DFT-LDA gives MgGeN2 (magnesium germanium nitride) in P3m1, trigonal (+1.5% [0001] uniaxial strain) an energy relative to the unstrained structure of 2.253 meV per atom and an applied uniaxial stress (σ > 0 for tension) of 4.108 GPa. r2SCAN meta-GGA predicts that LaYLu2O6 in Pm, monoclinic (-1% [100] uniaxial strain) has an energy relative to the unstrained structure of 0.668 meV per atom and an applied uniaxial stress (σ > 0 for tension) of -1.272 GPa. PET-OMAD-S (machine-learned potential) gives Cd2Zn6SeS5Te2 in Cmm2, orthorhombic (+2% biaxial strain in (001), no Poisson relaxation) an energy relative to the unstrained structure of 7.478 meV per atom and an average in-plane stress (tensile positive) of 2.492 GPa. rev-vdW-DF2 gives Mg3Al4 in C2/m, monoclinic (-1% (001) biaxial strain) (remark: doubtful: it includes the strain energy of another functional's geometry) an energy relative to the unstrained structure of 5.243 meV per atom. GFN1-xTB (tight binding) gives GeTi3O8 in P312 (-4.5% uniaxial strain along [0001], other dimensions held) an energy relative to the unstrained structure of 12.06 meV per atom and an applied uniaxial stress (σ > 0 for tension) of -3.916 GPa. PET-MAD-S 1.6 (machine-learned potential) gives Na3Li2F5 in R-3m (+4.5% uniaxial strain along [0001]) an energy relative to the unstrained structure of 6.357 meV per atom and an applied uniaxial stress (σ > 0 for tension) of 4.414 GPa. r2SCAN meta-GGA predicts that In3AlP4 in Cm, monoclinic (-2.4% strain along [001], no Poisson relaxation) has an energy relative to the unstrained structure of 5.946 meV per atom and an applied uniaxial stress (σ > 0 for tension) of -3.280 GPa. GGA-PBE predicts that rosiaite-type strontium metaantimonate (+3% biaxial strain in (0001), no Poisson relaxation) has an energy relative to the unstrained structure of 23.76 meV per atom and an average in-plane stress (tensile positive) of 8.201 GPa. PET-OMat-S (machine-learned potential) gives HfZrTi2O8 in Pmmm (+2% biaxial strain in the (001) plane, other dimensions held) an energy relative to the unstrained structure of 15.89 meV per atom and an average in-plane stress (tensile positive) of 10.21 GPa. PET-OMat-S (machine-learned potential) gives HfZrSe4 in Pc, monoclinic (-2% (010) biaxial strain) an energy relative to the unstrained structure of 7.710 meV per atom and an average in-plane stress (tensile positive) of -2.663 GPa. PBEsol+D3(BJ) gives InAlSb2 in P-4m2, tetragonal ([001]–[110] shear strain: +4.5%) an energy relative to the unstrained structure of 6.286 meV per atom and a shear stress of 1.475 GPa. PET-OMat-S (machine-learned potential) gives LiAgTa2O6 in R32, rhombohedral (+3% biaxial strain in (0001), no Poisson relaxation) an energy relative to the unstrained structure of 19.36 meV per atom and an average in-plane stress (tensile positive) of 8.069 GPa. PBEsol+D3(BJ) predicts that SnSiO4 in Cmmm, orthorhombic (+0.75% (001) biaxial strain) has an energy relative to the unstrained structure of 1.442 meV per atom and an average in-plane stress (tensile positive) of 3.019 GPa. GGA-PBEsol gives CdZnS2 in R3m, rhombohedral (-0.5% (10-10) biaxial strain) an energy relative to the unstrained structure of 0.475 meV per atom and an average in-plane stress (tensile positive) of -0.536 GPa. PET-OMAD-S (machine-learned potential) gives ZnGeN2 (zinc germanium nitride) in R3m, rhombohedral (+0.8% (0001) biaxial strain) an energy relative to the unstrained structure of 1.548 meV per atom and an average in-plane stress (tensile positive) of 2.700 GPa. RPBE predicts that CuAu-ordered GaAlN2 in P-4m2 (+2% biaxial strain in the (001) plane) has an energy relative to the unstrained structure of 6.941 meV per atom and an average in-plane stress (tensile positive) of 4.702 GPa. GFN1-xTB (tight binding) gives SnGe3 in P3m1, trigonal (+0.5% [0001] uniaxial strain) an energy relative to the unstrained structure of 0.169 meV per atom and an applied uniaxial stress (σ > 0 for tension) of 0.389 GPa. rev-vdW-DF2 predicts that Mo4S4SeTe3 in P3m1, trigonal (+1% biaxial strain in (0001), no Poisson relaxation) has an energy relative to the unstrained structure of 2.603 meV per atom and an average in-plane stress (tensile positive) of 2.121 GPa. rigid-ion Morse (force field) predicts that ZrTi3O8 in Cm, monoclinic (+2% [100] uniaxial strain) has an energy relative to the unstrained structure of 1.529 meV per atom and an applied uniaxial stress (σ > 0 for tension) of 1.938 GPa. GGA-PBE gives RbAu (rubidium auride) in Pm-3m, cubic (-1.5% (001) biaxial strain) an energy relative to the unstrained structure of 1.339 meV per atom and an average in-plane stress (tensile positive) of -0.365 GPa. Stillinger-Weber (force field) predicts that Hg4ZnS5 in R3m, rhombohedral (-2.4% biaxial strain in (10-10), no Poisson relaxation) has an energy relative to the unstrained structure of 15.65 meV per atom and an average in-plane stress (tensile positive) of -4.584 GPa. MACE-MPA-0 (machine-learned potential) predicts that Cu2ZnSnO4 in P-3m1, trigonal (-1.6% (0001) biaxial strain) has an energy relative to the unstrained structure of 3.502 meV per atom and an average in-plane stress (tensile positive) of -2.569 GPa. GGA-PBEsol predicts that tetragonal lead titanate in P4mm, tetragonal (+3% biaxial strain in (110), no Poisson relaxation) has an energy relative to the unstrained structure of 14.08 meV per atom and an average in-plane stress (tensile positive) of 5.921 GPa. PET-OMAD-S+D3(BJ) (machine-learned potential) predicts that YSc3InN5 in Cm, monoclinic (+2% (010) biaxial strain) has an energy relative to the unstrained structure of 11.75 meV per atom and an average in-plane stress (tensile positive) of 7.887 GPa.